Computed values

Mg4Pt2Ag (space group R-3m) by TM => computed Eg 0.00 eV
Mn3Co4Ga (space group I4/mmm) by HSEsol => computed Eg 0.00 eV